GGA-PBEsol gives LaTiPt₂Zn in I4̄m2 (+2.25% (100) biaxial strain, out-of-plane dimension fixed) an average DOS within approximately ±0.2 eV of the Fermi level of 1.096 states/eV per atom, an energy relative to the unstrained structure of 15.70 meV atom⁻¹ and an average in-plane stress (σ_xx + σ_yy)/2 (tensile > 0) of 5.506 GPa.

rev-vdW-DF2 gives Hf₂Zr₂CN₃ in Pmmm an average DOS within approximately ±0.2 eV of the Fermi level of 0.301 states/eV per atom.